Simulation summary

Compound	Symmetry	Case	Method	net magnetization [μB/atom]	measured
ordered ReS1.5Se0.5	P3m1	at the lattice parameters of W2S3Se	LDA	0.0	-
Ni5Pd4Fe2Mn	Pmm2	+1% (001) biaxial strain	GGA-PBEsol	1.2	-
MnAs	P63/mmc	-	rSCAN	1.6	saturation moment per atom = 1.7 μB (NiAs type, 0 K)
NiPdCoMn	Pmm2	+1.5% (001) biaxial strain	GGA-PBEsol	1.6	-